Calculated properties

Formula & Theory & Work of interfacial separation [J/m2] & Shortest nearest-neighbor distance across the interface [Å] & Interfacial dipole [eV] \\
\hline
P-4m2 InGaAs2(100) [zincblende (110)] on P63/m Ba4Ta2O9(10-10) & r2SCAN+rVV10 & 0.694 & 2.14 & 1.97 \\